{"formula": "a bilayer of GaSe-type GaInS2 (S-Ga-In-S from the bottom) on SnS2 sliding from AbC AccA to AbC BaaB stacking", "case": "sites lettered from the bottom, anions in capitals, strained to a common lattice", "xc": "LDA", "remark": "not checked against measurements", "lattice constant [Å]": 3.640, "change in the electrostatic potential step (vacuum above minus below) [mV]": -87.4, "switchable 2D polarization (half the magnitude of the change in the vertical dipole per area) [pC/m]": 0.387, "sliding barrier (out of AbC AccA stacking) [meV per unit cell]": 19.51, "sliding barrier per area (out of AbC AccA stacking) [meV/Å²]": 1.700, "sliding barrier (out of AbC BaaB stacking) [meV per unit cell]": 14.86}
{"formula": "α-In2Se3-type monolayer of Al2SSe2 (Se-Al-S-Al-Se from the bottom)", "case": "relaxed from a polar start, tetrahedral metal below and octahedral metal above", "xc": "r2SCAN+rVV10", "lattice constant [Å]": 3.700}
{"formula": "a parallel bilayer of GaSe sliding from AbbA BccB to AbbA CaaC stacking", "case": "at +2% biaxial strain, sites lettered from the bottom, anions in capitals", "xc": "rev-vdW-DF2", "remark": "not checked against measurements", "lattice constant (fixed at the lone layer's with this strain) [Å]": 3.858, "change in the electrostatic potential step (vacuum above minus below) [mV]": 42.8, "switchable 2D polarization (half the magnitude of the change in the vertical dipole per area) [pC/m]": 0.190, "2D elastic constant C11 of one layer [N/m]": 62.6, "2D elastic constant C12 of one layer [N/m]": 11.7}
{"formula": "4-layer stack of MoSi2N4 in AbBcBbA BcCaCcB CaAbAaC BcCaCcB stacking", "case": "stacking listed bottom to top, anions in uppercase", "xc": "LDA", "remark": "not checked against measurements", "lattice constant (fixed at the lone layer's) [Å]": 2.878, "electrostatic potential step (vacuum above minus below) [mV]": 136.4, "out-of-plane 2D polarization (positive upward) [pC/m]": 1.208}
{"formula": "a bilayer of GaSe-type GaInS2 (S-Ga-In-S from the bottom) on ZrS2 sliding from AbC AccA to AbC BaaB stacking", "case": "sites lettered from the bottom, anions in capitals, strained to a common lattice", "xc": "r2SCAN+rVV10", "remark": "not checked against measurements", "lattice constant [Å]": 3.693, "biaxial strain of the ZrS2 layer [%]": 0.45, "biaxial strain of the GaSe-type GaInS2 (S-Ga-In-S from the bottom) layer [%]": -0.44, "magnitude of the electrostatic potential step across a lone GaSe-type GaInS2 layer on this lattice [V]": 0.424, "change in the electrostatic potential step (vacuum above minus below) [mV]": -33.5, "switchable 2D polarization (half the magnitude of the change in the vertical dipole per area) [pC/m]": 0.148}
{"formula": "monolayer AgScP2S6 with a CuInP2S6-type structure", "case": "upward-pointing dipole, relaxed from a polar starting structure", "xc": "LDA", "remark": "not checked against measurements; it has no polar well", "lattice constant [Å]": 6.036, "thickness between its outer atomic planes [Å]": 3.32, "electrostatic potential step (vacuum above minus below) [V]": 0.001}